{"compound": "TiN(111) with a full NH adlayer extending the nitrogen sublattice", "system": "W atom (in F5W; bonded to 5 F, and to N of the surface) of the adsorbed product of the step N-H* + WF6 → N-WF5* + HF, adsorbate coverage of 1.08 per nm²", "method": "RPBE ΔSCF on r2SCAN+rVV10 geometries", "remark": "its lab check passed, but had no case like this; an idealized termination; its calibration, in a metal, may not carry over; the product may have lower forms; less sure for a transition metal in a compound", "BE(W 4f7/2) relative to the Fermi edge with single-line experimental calibration [eV]": 34.29}
{"compound": "step in which adsorbed cyclo[C(CH3)(NCH3)N(CH3)SiH] gives up H to the mixed Ni/Si-terminated NiSi(010) surface (axes b < a < c), leaving cyclo[C(CH3)(NCH3)N(CH3)Si]*", "method": "RPBE//rev-vdW-DF2", "remark": "not checked against measurements; a bond is so stretched that an adsorbate may be little more than its pieces", "reaction energy at infinite separation of the adsorbed species [eV]": -0.23}